Computed values

Calculations on CuBe4AlO6 (R-3m) with r²SCAN+U yield an energy of formation of -2.8 eV per atom.
With r²SCAN+U+rVV10, we obtain for Cu3Ga9O16 (P-1) a volume of 11 Å³ per atom.
Calculations on GeAs2Te5 (Pnma) with DFT-PBEsol yield a density of 4.88 g/cm³, an energy above competing phases of 79 meV/atom and a states at Fermi level of 0.11 per eV per atom.
With r²SCAN+rVV10, we obtain for the (001) surface of Sr4ThCO4 (I4/mmm) a surface energy of 0.6 J/m².
With DFT-HSE06, we obtain for Ba4AgTa3O12 (Im-3m) a calculated band gap with spin-orbit coupling of 2.21 eV.
Calculations on Ca15PtSn16O48 (P1) with B3LYP yield a volume of 14 Å³ per atom.
Calculations on Re3Ir (P63/mmc) with DFT-r2SCAN yield a density of 21.49 g/cm³, an energy above competing phases of -62 meV/atom, a cohesive energy of 7.68 eV/atom and a states at Fermi level of 0.77 per eV per atom.
With DFT-r2SCAN, we obtain for the HfWSi(210) surface (Pnma) a surface energy of 2.4 J/m².